First-principles data

When Zr2NiCu3Si4 (P-4m2) is calculated with hybrid DFT (HSE06), the density of states within about 0.4 eV of the Fermi level is 0.196 states/eV per atom. When a Ru dopant on a Mg site (RuMg) in MgO2 (#205) (1-in-8 replacement) is calculated with revTPSS (remark: doubtful: it includes the strain energy of another functional's geometry), the substitution energy is 4.49 eV.